First-principles data

r2SCAN predicts that Be$_5$F$_{20}$Hg$_2$Mg$_3$ (Fddd) has a density of 4.63 g/cm³, an energy relative to competing phases of 40 meV atom⁻¹ and a cohesive energy of 4.61 eV/atom.
r2SCAN+rVV10 gives AlSb (aluminum antimonide) (Pm$\bar{3}$n) a magnetic moment of 0.00 μ_B/atom.
r2SCAN+D4 predicts that WTe2 (R3m) has a calculated direct band gap of 1.15 eV.
r2SCAN+rVV10 predicts that MgS$_3$Zr (R$\bar{3}$) has a magnetic moment of 0.00 μ_B/atom.
HSE06 gives AgTaSiO5 (C2/c) a magnetic moment of 0.00 μ_B/atom.
r2SCAN gives Sr16Ta7MoO24N7F (Pm) a density of 6.54 g/cm³, an energy relative to competing phases of 67 meV atom⁻¹ and a cohesive energy of 6.20 eV/atom.
r2SCAN predicts that the B$_2$BiInO$_6$(11$\bar{2}$0) surface (R$\bar{3}$) has a γ$_{surf}$ of 0.77 J/m2.
r2SCAN gives the L12 InZr$_3$(1 1 1) surface a γ$_{surf}$ of 1.66 J/m2.
r2SCAN predicts that IrRu$_2$V (Cmcm) has a root-mean-square Fermi speed ⟨v_F²⟩^(1/2) of 3.68 10⁵ m/s, a plasma frequency along the a axis of 4.30 eV, a b-axis plasma energy ħω_p of 3.99 eV and a plasma frequency ω$_p$ along c of 5.71 eV.
r2SCAN predicts that Sc$_2$TaC$_2$H$_2$ (R$\bar{3}$m) has a density of 6.71 g/cm³, an energy relative to competing phases of -39 meV atom⁻¹, a cohesive energy of 5.95 eV/atom and a DOS(E$_F$) of 0.26 per eV per atom.
PBEsol predicts that the KLaTe$_4$Th$_2$(01$\bar{1}$5) surface (R$\bar{3}$m) has an electron work function of 2.79 eV.
HSE06 gives F$_{15}$NaTa$_2$Zn$_2$ (R$\bar{3}$c) a calculated E$_g$ of 7.27 eV.